DFT results

Crystal & System & Method & Remark & Result \\
\hline
OH-terminated amorphous HfO$_2$ (6.7 OH nm⁻²) & reaction Hf(NMe2)4 → HfC8H24N4(H)* (in which the surface's O-H bond parts, with what it took from the surface in brackets; Hf(NMe2)4 = tetrakis(dimethylamido)hafnium) at a full inhibitor layer of 1,2,4-triazole (bound by triazole + OH* → C2H2N3* + H2O; 4.2 per nm²), less one molecule per cell,, surface cell area 1.19 nm², p = 10 Pa & transition-state theory on HSE06-D3(BJ)//r2SCAN+rVV10 & not checked against measurements; one patch of a glass that a learned potential made; other bonds change too; the product can fall back, so it assumes a further step that takes 1 s; with estimated vibrations & log10 of the site-normalised net rate (s⁻¹) at 150 °C, parallel reactions not considered 2.0; log10 of the site-normalised net rate (s⁻¹) at 250 °C, parallel reactions not considered -2.3; log10 of the site-normalised net rate (s⁻¹) at 350 °C, parallel reactions not considered -5.3 \\
bare (110) face of tungsten & reaction MoCl5 → MoCl4* + Cl* at a full inhibitor layer of benzotriazole (bound by benzotriazole → C6H5N3*; 2.0 per nm²), less one molecule per cell,, surface cell area 1.48 nm², p = 10 Pa & transition-state theory on rev-vdW-DF2//r2SCAN+rVV10 & not checked against measurements; the product can fall back, so it assumes a further step that takes 1 s; with estimated vibrations & log10 of the site-normalised net rate (s⁻¹) at 250 °C, parallel reactions not considered -0.5; log10 of the site-normalised net rate (s⁻¹) at 400 °C, parallel reactions not considered -0.2; log10 of the site-normalised net rate (s⁻¹) at 550 °C, parallel reactions not considered 0.0 \\
bare Mo(110) & reaction HfCl4 → HfCl3* + Cl*, 1.12 nm² cell, gas at 10 Pa & transition-state theory on rev-vdW-DF2//r2SCAN+rVV10 & this method missed its lab check on sticking probabilities; an unconfirmed saddle; the product can fall back, so it assumes a further step that takes 1 s; the product is barely a minimum; with estimated vibrations & log10 of the site-normalised net rate (s⁻¹) at 150 °C, parallel reactions not considered -0.4; log10 of the site-normalised net rate (s⁻¹) at 250 °C, parallel reactions not considered -0.3; log10 of the site-normalised net rate (s⁻¹) at 350 °C, parallel reactions not considered -0.3; log10 of the site-normalised net rate (s⁻¹) at 450 °C, parallel reactions not considered -0.2 \\
bare (0001) face of ruthenium & reaction HfCl4 → HfCl3* + Cl* at a full inhibitor layer of C6H6 (bound by C6H6 → C6H6*; 2.5 per nm²), less one molecule per cell,, surface cell area 1.57 nm², p = 10 Pa & transition-state theory on r2SCAN+rVV10 & not checked against measurements; no saddle was found; the inhibitors move aside, over an unknown barrier; the product can fall back, so it assumes a further step that takes 1 s; the products lie above the transition state; with estimated vibrations & log10 of the site-normalised net rate (s⁻¹) at 150 °C, parallel reactions not considered -5.5; log10 of the site-normalised net rate (s⁻¹) at 250 °C, parallel reactions not considered -4.4; log10 of the site-normalised net rate (s⁻¹) at 350 °C, parallel reactions not considered -3.7 \\
a-Si$_3$N$_4$ with 4.3 NH$_2$/nm² and 4.3 NH/nm² & reaction N-H* + RuCp2 → N-Ru(C5H5)* + CpH (RuCp2 = bis(cyclopentadienyl)ruthenium) at a full inhibitor layer of acetic acid (bound by AcOH + NH2* → C2H3O2* + NH3; 4.3 per nm²), less one molecule per cell,, surface cell area 1.16 nm², p = 10 Pa & transition-state theory on HSE06-D3(BJ)//r2SCAN+rVV10 & not checked against measurements; its edge-sharing tetrahedra may be unusually reactive; one patch of a glass that a learned potential made; the slab has a lower form; with estimated vibrations & log10 of the site-normalised net rate (s⁻¹) at 150 °C, parallel reactions not considered -33.2; log10 of the site-normalised net rate (s⁻¹) at 250 °C, parallel reactions not considered -27.0; log10 of the site-normalised net rate (s⁻¹) at 350 °C, parallel reactions not considered -22.7 \\
Cu(100), with half a layer of Cl in fourfold hollows (c(2×2)) & reaction Cl* + BuSH → SBu* + HCl (BuSH = butanethiol), 1.01 nm² cell, gas at 10 Pa & transition-state theory on rev-vdW-DF2//r2SCAN+rVV10 & this method missed its lab check on sticking probabilities & log10 of the site-normalised net rate (s⁻¹) at 150 °C, parallel reactions not considered -10.7; log10 of the site-normalised net rate (s⁻¹) at 250 °C, parallel reactions not considered -8.9; log10 of the site-normalised net rate (s⁻¹) at 350 °C, parallel reactions not considered -7.7; log10 of the site-normalised net rate (s⁻¹) at 450 °C, parallel reactions not considered -6.7 \\
methylated amorphous SiO2 (a model of SiOCH), with 2.8 Si-CH3 and 1.4 OH per nm² & reaction O-[C4H12NSi]* + MoO2Cl2 → O-MoOCl2(O[C4H12NSi])* at a full inhibitor layer of bis(dimethylamino)dimethylsilane (bound by SiMe2(NMe2)2 + H* → SiC4H12N* + C2H7N; 0.7 per nm²), 1.45 nm² cell, gas at 10 Pa & transition-state theory on optB88-vdW//r2SCAN+rVV10 & not checked against measurements; from a constrained structure, not a true saddle; one patch of a glass that a learned potential made; the product can fall back, so it assumes a further step that takes 1 s; the slab may have a lower form; with estimated vibrations & log10 of the site-normalised net rate (s⁻¹) at 250 °C, parallel reactions not considered -11.7; log10 of the site-normalised net rate (s⁻¹) at 400 °C, parallel reactions not considered -10.3; log10 of the site-normalised net rate (s⁻¹) at 550 °C, parallel reactions not considered -10.8 \\
a-WO$_3$ with 4.1 OH/nm² (W native oxide model) & reaction O-H* + Ru(tmm)(CO)3 → O-Ru(CO)3(tmm·H)* (Ru(tmm)(CO)3 = tricarbonyl(trimethylenemethane)ruthenium) at a full inhibitor layer of acetic acid (bound by AcOH + OH* → C2H3O2* + H2O; 3.4 per nm²), less one molecule per cell,, surface cell area 1.46 nm², p = 10 Pa & transition-state theory on optB88-vdW//r2SCAN+rVV10 & not checked against measurements; from a constrained structure, not a true saddle; one patch of a glass that a learned potential made; the product can fall back, so it assumes a further step that takes 1 s; with estimated vibrations & log10 of the site-normalised net rate (s⁻¹) at 150 °C, parallel reactions not considered -4.6; log10 of the site-normalised net rate (s⁻¹) at 250 °C, parallel reactions not considered -6.4; log10 of the site-normalised net rate (s⁻¹) at 350 °C, parallel reactions not considered -7.6 \\